MoPAs (Cmc21), (010) surface, 11.6 Å film / DFT (r2SCAN) / density of states within about 0.2 eV of the Fermi level 0.297 states/eV per atom
cotunnite-type CaF₂, (010) facet, 3.6 Å thick film / PBE+D3(BJ) (remark: doubtful: it includes the strain energy of another functional's geometry) / surface energy 0.43 J/m2 [measured: CaF2 (fluorite, Fm-3m): surface energy 0.45 J/m² (controlled cleavage)]